crystal, space group, method, density of states within about 0.2 eV of the Fermi level [states/eV per atom]
Hf2N4TiZr, P3m1, rev-vdW-DF2, 0.288